rev-vdW-DF2 predicts that Ru_4/graphene (lowest form found, unreacted with the surface) (remark: the same calculation in r2SCAN+rVV10 missed its lab check) has an Eb = [n E_adatom/slab − E_cluster/slab − (n − 1) E_slab]/n of 1.85 eV, a detachment energy of one atom to an isolated adatom of 2.81 eV, an E_f/atom, referenced to the bulk metal of 3.48 eV, a per-atom atomization energy of the supported cluster, to free atoms and the bare surface of 3.68 eV and an energy required to break up into separate 2- and 2-atom clusters on the surface of 3.84 eV.
HSE06+D3(BJ)//r2SCAN+rVV10 predicts that a cluster of 4 Au atoms on the bare monoclinic HfO₂(-111) surface (lowest form found, unreacted with the surface) (remark: the same calculation in r2SCAN+rVV10 missed its lab check; the flat form isn't level) has an Eb = [n E_adatom/slab − E_cluster/slab − (n − 1) E_slab]/n of 1.22 eV, a per-atom atomization energy of the supported cluster, to free atoms and the bare surface of 2.40 eV and an energy required to break up into separate 2- and 2-atom clusters on the surface of 0.48 eV.
r2SCAN+rVV10 predicts that Rh_3 supported on hydroxylated α-Al₂O₃ (0001) with 15.3 bridging OH/nm² (lowest form found, unreacted with the surface) (remark: this method missed its lab check) has an Eb = [n E_adatom/slab − E_cluster/slab − (n − 1) E_slab]/n of 1.45 eV, a detachment energy of one atom to an isolated adatom of 2.52 eV, an E_f/atom, referenced to the bulk metal of 3.24 eV and a per-atom atomization energy of the supported cluster, to free atoms and the bare surface of 2.55 eV.
rev-vdW-DF2 gives a supported Pt_5 cluster on a single layer of MoS₂ (lowest form found, unreacted with the surface) (remark: the same calculation in r2SCAN+rVV10 missed its lab check) an Eb = [n E_adatom/slab − E_cluster/slab − (n − 1) E_slab]/n of 0.92 eV, a detachment energy of one atom to an isolated adatom of 1.17 eV, an E_f/atom, referenced to the bulk metal of 1.90 eV and an energy required to break up into separate 3- and 2-atom clusters on the surface of 2.70 eV.